Formula  Space group  Method  Theoretical band gap [eV]
CaNiGeSi  Cmcm  DFT (r2SCAN)  0.00
Tl(HF)₂(AsF₆)  C2/m  hybrid DFT (HSE06)  6.31
Ba2InGaS5  Cmc21  hybrid DFT (HSE06)  2.68
MnF3  P-1  hybrid DFT (HSE06)  2.28
silicon disulfide  P2₁/c  GW (G0W0@r²SCAN)  4.87
LiCa₂PaTe₄  P2/m  hybrid DFT (HSE06)  0.00
Fr₂MnPo₂  Ibam  hybrid DFT (HSE06)  1.99
Mn2(PO4)3  R-3  hybrid DFT (HSE06)  0.27